Simulation summary

platinum silver sulfide (Pt$_2$AgS$_3$) [P$\bar{3}$m1, trigonal] was studied in DFT-HSE06, where its calculated largest eigenvalue gap in the neighborhood of the Fermi level equals 0.935 eV and its calculated electronic gap between occupied and empty levels equals 0.935 eV.

Within DFT (LDA), the (10-10) surface of Mo2Zn [P-3m1] (11.5 Å film) is found to have a work function Φ of 4.32 eV.

Within AM05, zirconium rhodium silicide (ZrRh$_5$Si) [P4/mmm, tetragonal] is found to have an electronic density of states near the Fermi level (within about 0.4 eV) of 0.917 states/eV per atom.

The neutral Cu vacancy in strontium copper indium selenide (SrCuInSe$_3$) [P2$_1$/m, monoclinic] (24 atoms/cell) was studied in DFT-HSE06 (remark: doubtful), where its total spin moment m$_s$ of the cell equals 0.000 μ_B and its maximum local spin moment equals 0.000 μ_B.

In substituting for Pb (site 1 of 4) in Pb4Sn2Se5Te [P3m1] (1 in 12) was studied in DFT-HSE06, where its calculated electronic gap between occupied and empty levels equals 0.000 eV.

Within r2SCAN+SOC, the Ta-Pt-Cu compound TaPtCu$_4$ [F$\bar{4}$3m, cubic] is found to have a formation enthalpy of -0.20 eV per atom.

The (10-10) surface of intermetallic Li3CeBi2 [P-3m1] (12.1 Å film) was studied in DFT-PBEsol, where its maximum local spin moment equals 0.993 μ_B.

The (110) face of Zr-Ti-Zn compound Zr$_4$TiZn$_5$ [P4/mmm, tetragonal] (9.2 Å thick film) was studied in vdW-DF-cx, where its work function Φ equals 3.47 eV.

strontium calcium aluminum oxide (SrCaAl$_2$O$_5$) [Cm, monoclinic] was studied in DFT-PBEsol, where its atomic volume equals 11.8 Å^3/atom.

The (110) face of U-Au-Al compound UAu$_2$Al$_2$ [Cmme, orthorhombic] (4.3 Å thick film) was studied in DFT (LDA) (remark: not the ground state), where its work function Φ equals 4.40 eV.

The (001) surface of Co2Pt2Ni5 [C2/m] (10.8 Å film) was studied in DFT-r2SCAN, where its average nearest-neighbour interatomic distance equals 2.450 Å, its z$_{max}$ − z$_{min}$ of the slab's atomic positions equals 9.020 Å and its minimum nearest-neighbour distance equals 2.408 Å.

the Mn-Pt compound MnPt$_8$ [I4/mmm, tetragonal] was studied in DFT (LDA), where its electronic density of states near the Fermi level (within about 0.4 eV) equals 1.214 states/eV per atom, its spin polarization near the Fermi level equals 24.01 % and its maximum local spin moment equals 3.467 μ_B.